Calculations on the titanium vanadium nickel silicide TiVNi₂Si₂ (space group Pmn2₁, no. 31) with r²SCAN yield an E_form of -0.74 eV per atom.
Calculations on Cs₂SnGeBr₆ (space group R3m, no. 160) with r²SCAN+rVV10 yield an E_form of -1.29 eV per atom.
With r²SCAN, we obtain for Ba₂OTe (space group P4/nmm, no. 129) an E_form of -2.49 eV per atom.
Calculations on the potassium rhenium oxide K₃ReO₅ (space group R3̄, no. 148) with r²SCAN yield an E_form of -1.75 eV per atom.
Calculations on the sodium barium palladium hydride NaBaPdH₃ (space group P6₃/mmc, no. 194) with r²SCAN yield an E_form of -0.51 eV per atom.
Calculations on CuRh2Se4 (space group Fd-3m) with r²SCAN yield an E_form of -0.48 eV per atom.
Calculations on NaSr2Ni2N3 (space group I4/mmm) with r²SCAN yield an E_form of -0.44 eV per atom.
Calculations on Dy₂Tl intermetallic (space group P6₃/mmc, no. 194) with PBE yield an E_form of -0.27 eV per atom.
Calculations on SBr₃Cl (space group I4̄3m, no. 217) with r²SCAN+rVV10 yield an E_form of -0.05 eV per atom.
Calculations on the thallium gallium oxide TlGaO₂ (space group Ima2, no. 46) with r²SCAN yield an E_form of -1.57 eV per atom.
With r²SCAN, we obtain for YCo2C2 (space group P63/mmc) an E_form of -0.11 eV per atom.
Calculations on beryllium molybdate (space group P6₄22, no. 181) with r²SCAN yield an E_form of -2.36 eV per atom.
Calculations on Ba2SiO4 (space group Cmcm) with r²SCAN yield an E_form of -3.18 eV per atom. As measured, Ba2SiO4 (Pnma) has a formation enthalpy of -2287.8 kJ/mol (298 K).
With r²SCAN+U, we obtain for the sodium uranium fluoride Na₂UF₆ (space group P4/nmm, no. 129) an E_form of -3.55 eV per atom.
With r²SCAN, we obtain for Pr₂(CN₂)₃ (space group C2/m, no. 12) an E_form of -0.88 eV per atom.
With r²SCAN+rVV10, we obtain for Eu₈Cl₁₅F (space group P2₁/m, no. 11) an E_form of -2.92 eV per atom.
With r²SCAN+rVV10, we obtain for the cesium lithium aluminum chloride Cs₂Li₂Al₃Cl₁₃ (space group P1, no. 1) an E_form of -2.05 eV per atom.
Calculations on the chromium manganese boride Cr₂MnB₂ (space group P4/mbm, no. 127) with PBE yield an E_form of -0.44 eV per atom.
With PBE, we obtain for trihafnium tetranitride (space group R3̄, no. 148) an E_form of -1.17 eV per atom.
Calculations on the rubidium lithium tantalum oxide Rb₂LiTaO₄ (space group Cmc2₁, no. 36) with r²SCAN+rVV10 yield an E_form of -2.52 eV per atom.
With r²SCAN, we obtain for the sodium palladium phosphide Na₂PdP (space group R3m, no. 160) an E_form of -0.46 eV per atom.
Calculations on PaB4 (space group P4/mbm) with r²SCAN yield an E_form of -0.64 eV per atom.
Calculations on Tl₂PdI₅Cl (space group Pc, no. 7) with r²SCAN+rVV10 yield an E_form of -0.52 eV per atom.
Calculations on serpentine Co₃Si₂O₅(OH)₄ (space group P31m, no. 157) with r²SCAN+rVV10 yield an E_form of -1.77 eV per atom.